Computed values

## ordered PtSe$_{1.5}$Te$_{0.5}$ [No. 156], -2.4% equibiaxial strain in (0001)
rev-vdW-DF2 results
strain normal to the (0001) plane: 1.701 %

## SnMnN$_{2}$ [No. 156]
DFT-LDA results
net magnetic moment: 0.56 μB per atom

## 4H-ZnS [P63mc], started as P63mc (form 2)
PBE0@PBE results
calculated smallest direct gap: 4.206 eV
observed: band gap = 3.85 eV (4H)

## zinc-blende AlAs, shear strain of +4.5% between the [001] and [110] directions
GGA-PBE results
static dielectric constant: 11.6
observed: unstrained AlAs (F-43m): static permittivity = 10.06 (300 K)

## AlIn$_{2}$N$_{3}$ [No. 164]
GGA-PBE results
calculated band gap: 0.91 eV

## SnGe3Cl8 [P-6m2]
HSE06@PBE results
calculated band gap: 2.73 eV

## Rb2ScAgCl6 [P4/mmm]
HSE results
calculated band gap: 3.17 eV

## dhcp Al, +3% equibiaxial strain in (0001)
GGA-PBEsol results
strain normal to the (0001) plane: -2.837 %

## ordered GaSe$_{0.5}$S$_{0.5}$ [No. 160]
HSE06@PBE results
calculated band gap: 1.87 eV

## Ru$_{2}$TaTi [No. 225]
PET-MAD-S 1.6 (machine-learned potential) results
shear modulus (Hill average): 84.55 GPa
Young's modulus (Hill average): 217.3 GPa
elastic constant C11: 271.4 GPa
elastic constant C12: 117.1 GPa
elastic constant C44: 89.88 GPa
Poisson's ratio (Hill average): 0.285

## tetragonal BiOCl [No. 129]
PBE+D3(BJ) results
static dielectric constant: 40.0

## Mg$_{3}$As$_{2}$O$_{8}$ [No. 14]
PBE+D3(BJ) results
volume: 13.6 Å³ per atom

## Ni$_{4}$NaSb$_{12}$ [No. 204]
GGA-PBEsol results
volume: 22.6 Å³ per atom

## NiSi [Pmmn], +3.6% uniaxial strain along [010], other dimensions held
DFT-LDA results
density of states within about 0.2 eV of the Fermi level: 0.275 states/eV per atom
mean Fermi velocity: 5.737 10⁵ m/s
energy relative to the unstrained cell: 12.04 meV/atom
uniaxial stress, positive in tension: 9.208 GPa

## Al$_{2}$TiLa$_{3}$O$_{9}$ [No. 123], under uniaxial strain of +1% in the [110] direction
GGA-PBE results
net magnetic moment: 0.05 μB per atom

## Fe11Ni [P-6m2], on the lattice of Ru11Ni
r²SCAN results
net magnetic moment: 2.80 μB per atom